At the MVS level, trigonal InSbSSe2 (P3m1) shows a calculated band gap of 0.9 eV. According to BEEF-vdW, CaAsPN4 (Cc) has a formation energy of -0.4 eV/atom. At the hybrid DFT (HSE06) level, tetragonal CaLa2SnN (P4/mmm) shows a volume of 26 Å³/atom. At the r2SCAN+D3(BJ) level, tetragonal MgSc2GeN4 (I-42m) (remark: without LO-TO splitting) shows a highest zone-center phonon of 708 cm-1. According to DFT (LDA), SrLaAg2Ga2 (P-3m1) (+2.4% uniaxial strain along [11-20]) has a volume of 23 Å³/atom. According to PET-OMat-S (machine-learned potential), Sc2RhZn3 (R-3m) has a lowest optical phonon at the zone centre (negative if imaginary) of 63.68 cm⁻¹. According to DFT (r2SCAN), monoclinic Hg2MgSTe2 (Cm) has a lowest optical phonon at the zone centre (negative if imaginary) of 19.95 cm⁻¹. According to DFT-PBEsol, rhombohedral Cd2GaBiO6 (R3) has a volume of 12 Å³/atom.